DFT results

| Crystal | System | Theory | Remark | Result |
|---|---|---|---|---|
| asymmetric 40.5° grain boundary (5 -14 3)/(-5 -13 6) (Σ23) in fcc Au | - | DFT (PBEsol) | not checked against measurements; sensitive to the k-points | EGB 0.58 J m-2 |
| Σ3 (22-1)/(001)[1-10] asymmetric tilt GB in RhAl with the CsCl structure | - | DFT (r2SCAN) | not checked against measurements | EGB 1.268 J m-2; excess volume per unit area 0.35 angstrom |
| Σ21 (541)[-111] symmetric tilt grain boundary in bcc Nb | - | DFT (r2SCAN) | this method missed its lab check | EGB 0.91 J m-2; excess volume per unit area 0.09 angstrom |
| Σ31 (651)[-111] symmetric tilt grain boundary in CsCl-type RuAl | - | DFT (r2SCAN) | not checked against measurements | EGB 1.578 J m-2; excess volume per unit area 0.26 angstrom |
| the Σ9 (771)/(-5-57)[1-10] asymmetric tilt grain boundary in fcc Al | - | DFT (PBEsol) | the same calculation in r2SCAN missed its lab check | EGB 0.510 J m-2 |
| Σ5 (001) twist grain boundary in rock-salt TaC | - | RPBE | not checked against measurements | EGB 2.096 J m-2 |
| the Σ43 (335)[1-10] symmetric tilt grain boundary in CsCl-type IrAl | - | DFT (r2SCAN) | not checked against measurements | EGB 1.488 J m-2; excess volume per unit area 0.36 angstrom |
| the Σ9 (771)/(-5-57)[1-10] asymmetric tilt grain boundary in diamond-cubic C | - | hybrid DFT (HSE06) | not checked against measurements; a lower structure may exist | EGB 2.982 J m-2 |
| asymmetric 24° GB in hcp Ru with (-2 -8 10 5) of one grain parallel to (-11 5 6 3) of the other | - | RPBE | not checked against measurements | EGB 1.85 J m-2 |
| Σ41 (910)[001] symmetric tilt grain boundary in bcc Ta | - | RPBE | the same calculation in r2SCAN missed its lab check; a lower structure may exist | EGB 0.956 J m-2 |
| the Σ13 (510)[001] symmetric tilt grain boundary in fcc Rh | - | DFT (r2SCAN) | this method missed its lab check | EGB 1.587 J m-2; excess volume per unit area 0.33 angstrom |
| the (103)[010] symmetric tilt grain boundary in θ-CuAl2 | - | DFT (PBEsol) | not checked against measurements; sensitive to the k-points | EGB 0.444 J m-2 |
| the Σ3 (111)[1-10] symmetric tilt grain boundary in rock-salt TiN | - | DFT (r2SCAN) | not checked against measurements | EGB 0.437 J m-2; excess volume per unit area 0.09 angstrom |
| the Σ11 (332)[1-10] symmetric tilt grain boundary in bcc Fe | - | RPBE | the same calculation in r2SCAN missed its lab check | EGB 1.351 J m-2 |
| the (111) twin boundary in C54 TiSi2 | with a the shortest axis and c the longest | DFT (r2SCAN) | not checked against measurements | EGB 0.913 J m-2; excess volume per unit area 0.11 angstrom |
| the (221)[1-10] symmetric tilt grain boundary in rutile TiO2 | - | hybrid DFT (HSE06) | not checked against measurements; may depend on the cell's size | EGB 0.911 J m-2 |